Calculated properties

crystal & space group & method & C44 [GPa] & Voigt-Reuss-Hill Poisson ratio ν_VRH & HV (empirical estimate) [GPa] & speed of sound (longitudinal, polycrystalline) [km/s] & transverse sound velocity vt of the polycrystalline aggregate [km/s] & θD^el [K] \\
\hline
In₅AsSb₄ & R3m, #160 & PET-OMat-S (machine-learned potential) & 14.74 & 0.310 & 2.620 & 3.425 & 1.798 & 182.8 \\